Calculated properties

| Formula | Symmetry | Method | Remark | Formation energy [eV per atom] |
|---|---|---|---|---|
| InAlPAs | Pmm2 | LDA | doubtful: it includes the strain energy of another functional's geometry | -0.35 |
| Si5Te6 | C2/m | PBEsol | - | 0.09 |
| Ti6PdSn | P3 | optB88-vdW | doubtful: it includes the strain energy of another functional's geometry | -0.30 |
| Si₃C₄ | C2/m | rMS-RPBEl | doubtful: it includes the strain energy of another functional's geometry | 0.14 |